{"compound": "4H-CSi", "system": "Cl_C-B_Si, in its lowest form at each charge", "method": "r2SCAN meta-GGA", "remark": "not checked against measurements", "(2+/+) level relative to the valence band maximum [eV]": 1.69, "pressure coefficient of ε(+2/+1) − E_V [meV/GPa]": 5, "rate of change with pressure of E_C − E_T for the (+2/+1) level [meV/GPa]": -2}
{"compound": "C", "space_group": "Fd-3m", "system": "Ag_C, net spin 3 μB at charge 0 and 2 μB at charge -1", "method": "DD-r2SCAN", "remark": "the spin is unsure", "acceptor ionization energy (0/-) [eV]": 3.56, "(0/-) level's depth below the conduction band minimum [eV]": 2.03}
{"compound": "wurtzite OZn", "space_group": "P63mc", "system": "V_O-In_Zn, net spin 1 μB at charge +2 and 0 μB at charge +1", "method": "r2SCAN meta-GGA", "remark": "one charge is never the lowest (negative U); the pair isn't bound at some charges; one charge would lose its carrier to a band; this method missed its lab check", "(2+/+) level relative to the valence band maximum [eV]": -0.27, "(2+/+) level's depth below the conduction band minimum [eV]": 1.53}
{"compound": "Al7BN8", "space_group": "Cm", "system": "Fe on B's site, an ordered alloy", "method": "DD-RSH-CAM", "remark": "less sure for a partly filled d or f shell; this method missed its lab check", "(+/0) level relative to the valence band maximum [eV]": 0.30, "donor ionization energy (+/0) [eV]": 5.60, "acceptor ionization energy (0/-) [eV]": 3.59, "(0/-) level's depth below the conduction band minimum [eV]": 2.30}